Computed values

According to PET-OMat-S (machine-learned potential), FeMnPt4Ti2 in Cmmm has a polycrystalline shear wave velocity of 2.554 km/s and a Debye characteristic temperature from elastic data of 343.4 K.
At the PET-OMAD-S (machine-learned potential) level, ordered In0.75Ga0.25S in Pm shows a polycrystalline shear wave velocity of 1.957 km/s and a Debye characteristic temperature from elastic data of 229.4 K.
According to DFT (PBEsol), CoMoPt2 in P4/mmm has a polycrystalline shear wave velocity of 2.994 km/s and a Debye characteristic temperature from elastic data of 412.4 K.
According to PET-OMAD-S (machine-learned potential), AgCuHgSiTe4 in I-4 has a polycrystalline shear wave velocity of 1.586 km/s and a Debye characteristic temperature from elastic data of 172.6 K.
According to Stillinger-Weber (force field), Cd2SSeTe2Zn2 in Pm has a polycrystalline shear wave velocity of 2.271 km/s and a Debye characteristic temperature from elastic data of 250.9 K.
At the DFT (PBEsol) level, GeNbNi in P-62m shows a polycrystalline shear wave velocity of 3.344 km/s and a Debye characteristic temperature from elastic data of 461.1 K.
At the vdW-DF-C09 level, SrCaO2 in I41/amd shows a polycrystalline shear wave velocity of 4.120 km/s and a Debye characteristic temperature from elastic data of 547.7 K.
According to SevenNet-l3i5 (machine-learned potential), Cs3Na2P2Rb in P3m1 has a polycrystalline shear wave velocity of 1.581 km/s and a Debye characteristic temperature from elastic data of 156.2 K.
At the DFT (PBEsol) level, BaSrCaFeO5 in Imm2 (remark: doubtful) shows a polycrystalline shear wave velocity of 3.376 km/s and a Debye characteristic temperature from elastic data of 470.0 K.
At the DFT (PBEsol) level, K2MgTe2 in Ibam shows a polycrystalline shear wave velocity of 1.469 km/s and a Debye characteristic temperature from elastic data of 147.3 K.
According to DFT (PBEsol), HfPdNiCu in Pmmm has a polycrystalline shear wave velocity of 2.051 km/s and a Debye characteristic temperature from elastic data of 285.4 K.
According to PET-OMAD-S (machine-learned potential), Ag4CsKRb2Te4 in C2/m has a polycrystalline shear wave velocity of 1.650 km/s and a Debye characteristic temperature from elastic data of 169.0 K.